DFT results

At the r2SCAN+rVV10 with HSE06 band edges level, a Fd-3m Si(100)/I4_1/a CaWO4(001) stack shows a hole barrier from the film into the substrate of 5.01 eV and an electron barrier from the substrate into the film of 0.54 eV.
According to r2SCAN+rVV10 with HSE06 band edges, a P-4m2 InGaAs2(112) [zincblende (110)]/Pm-3m CsPbBr3(110) stack has a hole barrier from the film into the substrate of 0.53 eV.